Computed values

Q: What does r2SCAN give for Cl3Cs2K in P-3m1?
A: The mean electron effective mass is 0.43 electron masses.

Q: What does r2SCAN give for GeNbTa in Fmmm (+1% [001] uniaxial strain)?
A: The longest distance from Ta to its first shell of neighbours is 3.329 Å and the mean transverse strain is -0.295 %.

Q: What does GW (G0W0 from HSE06) give for AlGaIn2P4 in Pmm2?
A: The computed band gap is 2.25 eV.
Experimentally, Al0.25Ga0.25In0.5P (alloy, F-43m) has a band gap of 2.25 eV (disordered alloy, at direct-indirect crossover composition).

Q: What does r2SCAN0 give for Ga3BP4 in P-4m2?
A: The computed smallest direct gap is 2.206 eV.

Q: What does PBEsol give for Al4LuS8Sc in C2/m?
A: The formation energy is -1.29 eV per atom.

Task: estimate the vdW-DF2 result for Cd2HgS2Te in Imm2.
Answer: volume 32.1 Å³ per atom

Task: estimate the r2SCAN+D3(BJ) result for HfSSe3Sn in P3m1.
Answer: hole mass (harmonic mean over directions) 0.297 m_e

Q: What does SevenNet-0 (machine-learned potential) give for Ge6Hf2Ti in C222?
A: The volume is 17.2 Å³ per atom.

Q: What does r2SCAN give for NaRbTe in P-62m?
A: The hole mass (harmonic mean over directions) is 1.023 m_e.

Q: What does PBEsol give for Sc3BPb in Pm-3m?
A: The formation energy is -0.55 eV per atom.

Task: estimate the r2SCAN result for In2AlBAs4 in Amm2 (+1.5% biaxial strain in the (001) plane).
Answer: energy relative to the unstrained cell 3.393 meV/atom and mean in-plane stress, positive in tension 1.545 GPa

Task: estimate the r2SCAN+rVV10 result for CoHfRuSc in F-43m.
Answer: formation energy -0.55 eV per atom